tetragonal perovskite TiSnO3 (P4mm), (100) surface plane, SnO termination above TiO2, from the bulk band edges by DFT-HSE06 -> conduction band minimum below the vacuum level 2.8 eV